InGaZnO$_4$ in the amorphous phase, Zn atom (neighbours O at 1.95, 1.95, 1.98 and 2.02 Å; nearest metal In at 2.97 Å; 3.88 Å from the defect) at interstitial H (charge +1; as a hydroxyl; nearest metals Zn at 2.3 Å, Zn at 2.6 Å, Zn at 2.6 Å, Zn at 2.7 Å and Ga at 2.8 Å) by DFT (r2SCAN) (remark: such values missed their lab check; a learned potential made the glass; the sign means little, as η is near 1) -> nuclear quadrupole coupling constant C_Q of ⁶⁷Zn 16.0 MHz, asymmetry parameter of the nuclear quadrupole interaction 0.95